Calculated properties

PrCuGa (space group Imm2, No. 44)
functional: r2SCAN
Pr d-projected N(EF): 0.98 per eV per Pr atom

CaPrGa2 (space group Amm2, No. 38)
functional: r2SCAN
Pr d-projected N(EF): 0.84 per eV per Pr atom